Calculated properties

Calculations on Y6CoCl10 (P-1, triclinic) with r2SCAN+rVV10 yield a number of 4d electrons per yttrium atom in filled states of 1.8, an Y 4d-band center vs. VBM (occupied states) of -3.04 eV, a number of 3d electrons per cobalt atom in filled states of 7.8, a Co 3d-band center vs. VBM (occupied states) of -1.90 eV, a number of 3p electrons per chlorine atom in filled states of 5.4 and a Cl 3p-band center vs. VBM (occupied states) of -5.76 eV.